r²SCAN+rVV10 predicts that initially unpassivated, dimerized silicon (100) in the buckled p(2×2) structure, after taking up 1.7 HBr per nm² by adsorption (1.18 nm² surface cell) (remark: from a provisional projection) has a mean H-Si ICOHP (added H bonded to 1 Si) of -6.11 eV and a mean H-Si bond order ICOBI (added H bonded to 1 Si) of 0.94.